DFT results

MnCoNi2 in No. 139, (1 0 0) surface plane, 5.2 Å thick film by GGA-PBEsol => surface energy 2.7 J/m2
KAuCdS2 in P2/c by PET-OMat-S (machine-learned potential) => heat of formation -0.7 eV per atom